compound  case  theory  remark  lowest unoccupied orbital energy ε_LUMO of the slab relative to E_vac (post-step, any volatile product removed) [eV]
H-Ge(111) surface with each top Ge atom singly terminated  etch step (*Ge)GeCl3 + HF(g) → *GeH + GeCl3F(g) (HF breaking the last Ge-Ge back bond), 1.25 nm² surface cell  HSE06-D3(BJ)//r2SCAN+rVV10  its k-points omit Γ, so the gap may be too wide  -3.05